DFT results

Calculations on a neutral Sb-on-Al antisite (next to 4 As) in Al6As5Sb (C222) (24-atom cell, from the pure elements) with PBEsol yield a defect formation energy of 2.38 eV.